{"formula": "Mg3O8V2", "sg": "R-3m", "xc": "PET-OMAD-S+D3(BJ) (machine-learned potential)", "C44 [GPa]": 75.99, "Poisson's ratio (Voigt–Reuss–Hill average)": 0.257, "aggregate compressional wave velocity VP [km s⁻¹]": 7.861, "transverse acoustic velocity vT in polycrystalline form [km s⁻¹]": 4.499, "Debye temperature from elastic wave velocities [K]": 675.4}
{"formula": "O6Os2Sr", "sg": "P-31m", "xc": "GGA-PBEsol", "C44 [GPa]": 37.73, "Poisson's ratio (Voigt–Reuss–Hill average)": 0.339, "aggregate compressional wave velocity VP [km s⁻¹]": 4.414, "transverse acoustic velocity vT in polycrystalline form [km s⁻¹]": 2.177, "Debye temperature from elastic wave velocities [K]": 303.7}
{"formula": "CoZnZr", "sg": "P-62m", "xc": "MACE-MPA-0 (machine-learned potential)", "C44 [GPa]": 63.75, "Poisson's ratio (Voigt–Reuss–Hill average)": 0.349, "aggregate compressional wave velocity VP [km s⁻¹]": 4.946, "transverse acoustic velocity vT in polycrystalline form [km s⁻¹]": 2.381, "Debye temperature from elastic wave velocities [K]": 318.8}
{"formula": "LaMgPt", "sg": "P4/nmm", "xc": "MACE-MPA-0 (machine-learned potential)", "C44 [GPa]": 30.01, "Poisson's ratio (Voigt–Reuss–Hill average)": 0.349, "aggregate compressional wave velocity VP [km s⁻¹]": 3.204, "transverse acoustic velocity vT in polycrystalline form [km s⁻¹]": 1.542, "Debye temperature from elastic wave velocities [K]": 179.8}
{"formula": "Co3Ir3W2", "sg": "P-6m2", "xc": "PET-OMat-S (machine-learned potential)", "C44 [GPa]": 139.2, "Poisson's ratio (Voigt–Reuss–Hill average)": 0.269}
{"formula": "GeLaMn2Si", "sg": "I4mm", "xc": "SevenNet-0 (machine-learned potential)", "C44 [GPa]": 42.04, "Poisson's ratio (Voigt–Reuss–Hill average)": 0.335, "aggregate compressional wave velocity VP [km s⁻¹]": 4.638, "transverse acoustic velocity vT in polycrystalline form [km s⁻¹]": 2.309, "Debye temperature from elastic wave velocities [K]": 296.1}
{"formula": "AgKSe", "sg": "P4/nmm", "xc": "vdW-DF2", "C44 [GPa]": 10.61, "Poisson's ratio (Voigt–Reuss–Hill average)": 0.313, "aggregate compressional wave velocity VP [km s⁻¹]": 3.058, "transverse acoustic velocity vT in polycrystalline form [km s⁻¹]": 1.595, "Debye temperature from elastic wave velocities [K]": 173.2}
{"formula": "InMgPdTi", "sg": "P4mm", "xc": "PET-OMat-S (machine-learned potential)", "C44 [GPa]": 44.47, "Poisson's ratio (Voigt–Reuss–Hill average)": 0.295}
{"formula": "AgBO2", "sg": "I-42d", "xc": "SevenNet-l3i5 (machine-learned potential)", "C44 [GPa]": 84.79, "Poisson's ratio (Voigt–Reuss–Hill average)": 0.337, "aggregate compressional wave velocity VP [km s⁻¹]": 6.859, "transverse acoustic velocity vT in polycrystalline form [km s⁻¹]": 3.401, "Debye temperature from elastic wave velocities [K]": 535.7}
{"formula": "ClCsF6", "sg": "R-3m", "xc": "PET-MAD-S 1.6 (machine-learned potential)", "C44 [GPa]": 8.82, "Poisson's ratio (Voigt–Reuss–Hill average)": 0.324, "aggregate compressional wave velocity VP [km s⁻¹]": 2.472, "transverse acoustic velocity vT in polycrystalline form [km s⁻¹]": 1.262, "Debye temperature from elastic wave velocities [K]": 162.1}
{"formula": "AgBr4Cs5", "sg": "I4/mmm", "xc": "PET-OMat-S (machine-learned potential)", "C44 [GPa]": 2.63, "Poisson's ratio (Voigt–Reuss–Hill average)": 0.285, "aggregate compressional wave velocity VP [km s⁻¹]": 2.041, "transverse acoustic velocity vT in polycrystalline form [km s⁻¹]": 1.119, "Debye temperature from elastic wave velocities [K]": 99.72}
{"formula": "K2NaNbO4", "sg": "I-4", "xc": "SevenNet-l3i5 (machine-learned potential)", "C44 [GPa]": 20.46, "Poisson's ratio (Voigt–Reuss–Hill average)": 0.343, "aggregate compressional wave velocity VP [km s⁻¹]": 4.522, "transverse acoustic velocity vT in polycrystalline form [km s⁻¹]": 2.211, "Debye temperature from elastic wave velocities [K]": 271.7}
{"formula": "AlGaNP", "sg": "P3m1", "xc": "PET-OMat-S (machine-learned potential)", "C44 [GPa]": 41.15, "Poisson's ratio (Voigt–Reuss–Hill average)": 0.276, "empirical-model Hv [GPa]": 7.852, "aggregate compressional wave velocity VP [km s⁻¹]": 6.746, "transverse acoustic velocity vT in polycrystalline form [km s⁻¹]": 3.752, "Debye temperature from elastic wave velocities [K]": 494.5}
{"formula": "Cr2Ti3Hf2N7", "sg": "R3m", "xc": "MACE-MPA-0 (machine-learned potential)", "C44 [GPa]": 129.7, "Poisson's ratio (Voigt–Reuss–Hill average)": 0.286}
{"formula": "V8Co", "sg": "I4/mmm", "xc": "MACE-MPA-0 (machine-learned potential)", "C44 [GPa]": 43.72, "Poisson's ratio (Voigt–Reuss–Hill average)": 0.376, "aggregate compressional wave velocity VP [km s⁻¹]": 6.378, "transverse acoustic velocity vT in polycrystalline form [km s⁻¹]": 2.842, "Debye temperature from elastic wave velocities [K]": 405.9}
{"formula": "ordered Mg0.25Zn0.25Cd0.25Hg0.25Te", "sg": "I-4", "xc": "MACE-MPA-0+D3(BJ) (machine-learned potential)", "C44 [GPa]": 20.07, "highest Γ-point phonon frequency of the simulation cell [cm^-1]": 249.2, "formation energy referenced to the I-4 phases of MgCd2HgTe4 and MgZn2HgTe4 [meV/atom]": 1.217, "Poisson's ratio (Voigt–Reuss–Hill average)": 0.357, "aggregate compressional wave velocity VP [km s⁻¹]": 3.246, "transverse acoustic velocity vT in polycrystalline form [km s⁻¹]": 1.530}